DFT results

ωB97M-V/SMD//B3LYP-D4 with no outer waters run on [Ru(C3H2O4)2(H2O)2]²⁻(aq), octahedral, singlet, ligand bound by 4 carboxyl O; ligand, in any protonation state: malonate finished: intrinsic atomic orbital charge on Ru = 0.86 e, mean intrinsic atomic orbital charge per malonate ligand = -1.57 e, mean intrinsic atomic orbital charge per water ligand = 0.14 e, intrinsic atomic orbital charge on the most positive H = 0.429 e